Computed values

| Crystal | Space group | Method | Result |
|---|---|---|---|
| CaNi3B2 | P6/mmm, hexagonal | DFT (PBEsol) | calculated density 6.11 g/cm3; energy above the convex hull of competing phases 17 meV per atom; density of states at the Fermi level 0.43 per eV per atom |
| LuAu7Sc6O14 | P63/m, hexagonal | DFT (r2SCAN) | calculated E_g 2.32 eV |
| ErCuO2 | R-3m, rhombohedral | DFT (r2SCAN) | average volume per atom 14.8 A^3/atom |
| AlSiS3 | C2/m, monoclinic | optB86b-vdW | sliding energy barrier 1.22 meV/Å² |